Calculated properties

Calculations on HfIn2S3 (P2_1/m) with HSE06, with r2SCAN's spin-orbit correction yield a calculated photodiode E_g of 0.40 eV.
With r2SCAN, we obtain for the (100) surface of MnAu3Al (P21/m) an E_vac − E_F of 4.49 eV.